DFT results

a shorted capacitor of polar (Pca21) Hf0.5Zr0.5O2 (001) between Ti-ended TiN(111) electrodes, 8 cation planes thick, ordered alloy, at +1% biaxial strain, rock-salt TiN strained to fit the film, abrupt single-domain model, polarization counted from cubic fluorite
functional: r2SCAN+rVV10
remark: not checked against measurements
zero-field OOP polarization of the mid-film geometry (ref. cubic fluorite): 48.9 μC/cm2
electric flux density D at mid-thickness of the film: 48.6 μC/cm2
perpendicular strain ε_⊥ at the centre of the film, measured from bulk with the same in-plane lattice: 0.0 %
average out-of-plane polar cation–anion displacement in the bulk: 0.28 Å

shorted Hf0.5Zr0.5O2-based FeCAP (Pca21 phase, (111) orientation) with Rh(111) electrodes, 6 cation planes thick, ordered alloy, fcc Rh strained to fit the film, abrupt single-domain model, polarization counted from cubic fluorite, with 1/2 O removed for each outermost cation at its top interface, polarized away from the top interface
functional: r2SCAN+rVV10
remark: not checked against measurements
zero-field OOP polarization of the mid-film geometry (ref. cubic fluorite): 35.5 μC/cm2
electric flux density D at mid-thickness of the film: 36.7 μC/cm2
perpendicular strain ε_⊥ at the centre of the film, measured from bulk with the same in-plane lattice: -0.1 %
average out-of-plane polar cation–anion displacement in the bulk: 0.17 Å

a shorted capacitor of polar (Pca21) Hf0.5Zr0.5O2 (001) between W(110) electrodes, 8 cation planes thick, ordered alloy, bcc W strained to fit the film, abrupt single-domain model, polarization counted from cubic fluorite, with Hf in place of all the outermost cations at its top interface, polarized away from the top interface
functional: r2SCAN+rVV10
remark: not checked against measurements
zero-field OOP polarization of the mid-film geometry (ref. cubic fluorite): 59.1 μC/cm2
electric flux density D at mid-thickness of the film: 60.6 μC/cm2
perpendicular strain ε_⊥ at the centre of the film, measured from bulk with the same in-plane lattice: -0.3 %
average out-of-plane polar cation–anion displacement in the bulk: 0.29 Å

shorted capacitor of tetragonal (P4mm) BaTiO3 (001) between Ru(0001) electrodes, 11 cation planes thick, ending in BaO, hcp Ru strained to fit the film, single domain
functional: r2SCAN+rVV10
remark: not checked against measurements; an interface reacted
out-of-plane polarization of the mid-film structure, evaluated at zero field: 35.8 μC/cm2
electric flux density D at mid-thickness of the film: 36.2 μC/cm2
perpendicular strain ε_⊥ at the centre of the film, measured from bulk with the same in-plane lattice: 0.3 %